DFT results

Within r2SCAN+rVV10, Tl3UNp2S6 (space group C2/m, #12) is found to have a U atomic magnetic moment μ(U) of 2.48 μ_B and a Np atomic magnetic moment μ(Np) of 3.66 μ_B.
Within r2SCAN+U, NaCrU2O8 (space group Cmmm) is found to have a Cr atomic magnetic moment μ(Cr) of 2.45 μ_B and a U atomic magnetic moment μ(U) of 0.04 μ_B.
Within r2SCAN+U, Mg2Mn3O8 (space group R3m) is found to have a Mn atomic magnetic moment μ(Mn) of 2.63 μ_B.
Within r2SCAN, Sr2PtCmO6 (space group P21/c, #14) is found to have a Pt atomic magnetic moment μ(Pt) of -0.16 μ_B and a local magnetic moment on Cm of 5.93 μ_B.
CsLiNpCl6 (space group P-31c, #163) was studied in r2SCAN+U, where its Np atomic magnetic moment μ(Np) equals 2.88 μ_B.
Within r2SCAN, SrIrO3 (space group R-3c, #167) is found to have an Ir atomic magnetic moment μ(Ir) of 0.47 μ_B and an O atomic magnetic moment μ(O) of 0.11 μ_B.
Within r2SCAN, Y8CoCu2 (space group C2/m) is found to have a Co atomic magnetic moment μ(Co) of 1.53 μ_B.
Ba2PdScO6 (space group Fm-3m, #225) was studied in r2SCAN, where its Pd atomic magnetic moment μ(Pd) equals 0.28 μ_B and its O atomic magnetic moment μ(O) equals 0.11 μ_B.